First-principles data

Q: What does rVV10 give for Bi3 F4 Se4 Y1 [P3m1, trigonal]?
A: The ΔEf is -1.7 eV/atom.

Task: estimate the HSE result for Ga2 In2 N2 P1 Sb1 [Pm, monoclinic].
Answer: ΔEf 0.0 eV/atom